| compound | symmetry | case | theory | remark | result |
|---|---|---|---|---|---|
| Cs2NaAs3O9 | P213 | temperature: 300 | Boltzmann equation in r2SCAN | - | lowest principal lattice thermal conductivity at room temperature from the phonon Boltzmann equation with r2SCAN force constants 0.38 W m⁻¹ K⁻¹; κ_L,max/κ_L,min at room temperature (r2SCAN, BTE) 1.00; ⟨Γ/ω⟩ (phonon BTE, r2SCAN, 300 K) 7.20 %; off-diagonal fraction κ_OD/κ_L at room temperature (BTE, r2SCAN) 62.00 % |
| cubic FeEu₂H₆ | Fm3̄m | - | Boltzmann equation in r2SCAN | without scattering by spins | lowest principal lattice thermal conductivity at room temperature from the phonon Boltzmann equation with r2SCAN force constants 12.74 W m⁻¹ K⁻¹; r²SCAN-calculated mean κ_ph at room temperature 12.74 W m⁻¹ K⁻¹ |